Computed values

r2SCAN+rVV10 run on WRu₃CoSi₅ (space group P4mm), under biaxial strain of -2.4% in the (001) plane finished: mean atomic volume = 11.9 Å³ per atom
PBEsol run on ZrGe₂ (space group P6₂22) finished: C33 = 327.9 GPa, C44 = 70.62 GPa, VRH Poisson's ratio = 0.204, polycrystalline longitudinal sound velocity = 5.768 km s⁻¹, polycrystalline shear wave velocity = 3.515 km s⁻¹, θD from the mean sound velocity = 443.9 K
vdW-DF3-opt2 run on Rh₂AuGe (space group Fm3̄m), cell parameters taken from Rh₂CuGe finished: B0 = 372 GPa
PBEsol run on WFeIr₂ (space group P4/mmm), cell parameters taken from NbFeIr₂ finished: C13 = 217.4 GPa, C33 = 526.7 GPa, C44 = 239.8 GPa, largest atomic spin magnetic moment = 0.000 Bohr magnetons, VRH Poisson's ratio = 0.233, polycrystalline longitudinal sound velocity = 5.512 km s⁻¹